Formula	Symmetry	System	Functional	Remark	Result
Si2GeSn	P3m1, No. 156	-2% isotropic strain within the (0001) plane	SevenNet-0 (machine-learned potential)	-	softest optical mode frequency at q = 0 (negative if unstable) 77.53 cm-1
BaAl2ZrO6 (barium aluminum zirconium oxide)	P4/mmm, No. 123	-	SCAN	-	directional harmonic mean hole mass ⟨1/mh*⟩⁻¹ 1.954 m₀
Al5NAs4	R3m, No. 160	-	GGA-PBEsol	without LO-TO splitting	highest phonon wavenumber at q = 0 (without LO–TO splitting) 678 cm-1
BaSrHf2O6	P4/mmm	on the lattice of BaSrTi2O6	GGA-PBEsol	-	mean nearest-neighbour distance 2.122 Å; average distance from the Hf site to its 6 nearest neighbors 1.967 Å